Calculated properties

| formula | space group | case | method | result |
|---|---|---|---|---|
| LaY7O12 | C2/c | calculated at 600 K | r2SCAN | Λ_median of heat-carrying phonons 45 nm; median group velocity vg of the heat carriers 3.2 km s⁻¹; median phonon scattering time for heat-carrying modes 13 ps |
| Cu3NbSe3S | R3m | calculated at 600 K | r2SCAN | frequency at 50% cumulative lattice thermal conductivity for 100 nm grains 46 cm-1; frequency at 90% cumulative lattice thermal conductivity for 100 nm grains 71 cm-1 |